When the (11-20) surface of KICl2 (space group P63/mmc) (7.5 Å film) is calculated with r²SCAN, the ionization potential (IP) is 5.9 eV.